| Formula | Space group | Case | Theory | Remark | e²qQ/h (⁹¹Zr) [MHz] | Asymmetry parameter of the electric-field-gradient (EFG) tensor |
|---|---|---|---|---|---|---|
| monoclinic ZrO2 | P2_1/c | titanium replacing zirconium, charge -2, spin 1, about C1 symmetry, nucleus: Zr with 7 O at 1.98 to 2.32 Å, 3.93 Å from the atom with the most spin | HSE06 | not checked against measurements | -33.4 | 0.58 |